{"compound": "Ga2InAs3", "space_group": "P-4m2, #115", "system": "Si-for-Ga substitution (site 2 of 3), 1/8 substitution", "method": "PBEsol", "computed gap between filled and empty levels [eV]": 0.000}
{"compound": "CuK6Si2O8", "space_group": "P-1, #2", "system": "S-for-O substitution (site 3 of 4), 12.5% S-doped", "method": "r2SCAN+D3(BJ)-ATM", "computed gap between filled and empty levels [eV]": 1.094}
{"compound": "InGaPAs", "space_group": "R3m", "system": "neutral As vacancy (site 2 of 4), 48-atom cell", "method": "HSE06", "computed gap between filled and empty levels [eV]": 0.000, "largest spin moment on one atom [μB]": 0.077}
{"compound": "Ga8N7P", "space_group": "Cm, #8", "system": "neutral Ga vacancy defect (site 2 of 6), 32-atom supercell", "method": "PBEsol", "computed gap between filled and empty levels [eV]": 0.000}
{"compound": "In7P2As2Sb3", "space_group": "Cm", "system": "Bi substituting for As (site 2 of 2), 1 in 6", "method": "HSE06", "computed gap between filled and empty levels [eV]": 0.104}
{"compound": "Zn2Hg3Cd2Te7", "space_group": "Cm, #8", "system": "Cl-for-Te substitution (site 3 of 7), 1/21 substitution", "method": "PBEsol", "computed gap between filled and empty levels [eV]": 0.000}
{"compound": "Ba3PtAs4", "space_group": "Immm", "system": "neutral He interstitial, 40-atom cell", "method": "mBEEF", "computed gap between filled and empty levels [eV]": 0.000}
{"compound": "ordered Ge0.9375Si0.0625", "space_group": "Fmm2, #42", "system": "neutral Ge vacancy defect (site 3 of 5), 32-atom supercell", "method": "PBEsol", "computed gap between filled and empty levels [eV]": 0.000}
{"compound": "Zn3Cd2Mg3O8", "space_group": "Pm, #6", "system": "neutral Cd vacancy defect (site 2 of 2), 32-atom supercell", "method": "HSE06", "computed gap between filled and empty levels [eV]": 1.254, "net spin moment of the cell [μB]": 2, "largest spin moment on one atom [μB]": 0.740}
{"compound": "ordered CrS1.5Se0.5", "space_group": "P3m1, #156", "system": "neutral Se vacancy defect, 24-atom supercell", "method": "vdW-DF-C09", "remark": "doubtful", "computed gap between filled and empty levels [eV]": 0.000}
{"compound": "GaIn2As3", "space_group": "Pm, #6", "system": "neutral In antisite on the Ga site (site 1 of 2), 24-atom supercell", "method": "r2SCAN+SOC", "computed gap between filled and empty levels [eV]": 0.155}
{"compound": "Ga4InAs4Sb", "space_group": "Cm, #8", "system": "neutral In antisite on the As site (site 2 of 4), 30-atom supercell", "method": "mBEEF", "computed gap between filled and empty levels [eV]": 0.000}
{"compound": "Mg3Nb6O11", "space_group": "P-3m1", "system": "Cu substituting for Mg (4-fold site), 1 in 6", "method": "MS-PBEl", "computed gap between filled and empty levels [eV]": 0.000}
{"compound": "InAl3BAs5", "space_group": "R3m", "system": "Pb substituting for In, 1 in 4", "method": "PBEsol", "remark": "doubtful: the moment doesn't fit the electron count, so bands are partly filled on this k-mesh", "computed gap between filled and empty levels [eV]": 0.000}
{"compound": "Ta2O5", "space_group": "Cmmm", "system": "Na substituting for Ta, 1 in 8", "method": "r2SCAN+D3(BJ)", "remark": "doubtful", "computed gap between filled and empty levels [eV]": 0.250}
{"compound": "Ag2SiTe3", "space_group": "P2_1/c, #14", "system": "neutral Si vacancy defect, 24-atom supercell", "method": "PBEsol+D3(BJ)", "computed gap between filled and empty levels [eV]": 0.000}